Simulation summary

Crystal & Symmetry & System & Functional & Remark & Q (V_Al mechanism, equilibrium, Au-rich, from the most stable site) [eV] & Al-rich equilibrium activation enthalpy of diffusion via V_Al, with its most stable site as the zero of energy [eV] \\
\hline
purple gold (AuAl$_{2}$) & No. 225 & solute Fe atoms, chemical-potential range limited by precipitation of the pure elements or by vacancies forming spontaneously, without other compounds as competing phases & optB86b-vdW on r2SCAN geometries & the same calculation in r2SCAN missed its lab check; this route is in doubt & 1.86 & 4.42 \\